DFT results

compound  symmetry  case  theory  remark  surface energy [J/m²]
Hf2PtGa2  C2/m  (100) surface, 9.0 Å film  r2SCAN+SOC  doubtful: it includes the strain energy of another functional's geometry  1.98
Fr2Na3Br5  C2/m  (010) surface, 9.3 Å film  HSE06  -  0.18
Sc3CuAl2(101) surface  P4/mmm, tetragonal  6.1 Å film  HSE06  doubtful: it includes the strain energy of another functional's geometry  1.54
Sn3P4(11-20) surface  R-3m, rhombohedral  10.2 Å film  AM05  doubtful: it includes the strain energy of another functional's geometry  0.48
Ca2Rh  Fm-3m  (111) surface, 11.8 Å film  HSE06  doubtful: it includes the strain energy of another functional's geometry  0.53
CoTiRhSe4(010) surface  Cm, monoclinic  7.0 Å film  HSE06  doubtful: it includes the strain energy of another functional's geometry  0.67
CsScCdCl6(11-20) surface  P312, trigonal  10.0 Å film  LDA  doubtful: it includes the strain energy of another functional's geometry  0.27
Sc3Cu4Si2  P-62m  (10-10) surface, 21.9 Å film  vdW-DF2  doubtful: it includes the strain energy of another functional's geometry  1.39
YScSb2(10-10) surface  P-3m1, trigonal  14.5 Å film  MACE-MPA-0 (machine-learned potential)  -  0.72
Fe8Al2Si(001) surface  C2/m, monoclinic  10.6 Å film  HSE06  doubtful: it includes the strain energy of another functional's geometry  1.82
Ir3Cu2(10-11) surface  R-3m, rhombohedral  6.9 Å film  BLYP  doubtful: it includes the strain energy of another functional's geometry  1.93
SrSbO2Cl  P21/m  (010) surface, 8.3 Å film  r2SCAN+rVV10  -  0.57
CrFe5Ni6(100) surface  C2/m, monoclinic  12.1 Å film  PET-OMat-S (machine-learned potential)  -  2.15
MgPd7Sb2As2(100) surface  C2/m, monoclinic  8.1 Å film  PBEsol  -  1.00
Ca4LaSe5(100) surface  I4/mmm, tetragonal  8.3 Å film  HSE06  doubtful: it includes the strain energy of another functional's geometry  0.84
PtZnIn(110) surface  F-43m, cubic  10.9 Å film  r2SCAN+SOC  doubtful: it includes the strain energy of another functional's geometry  1.01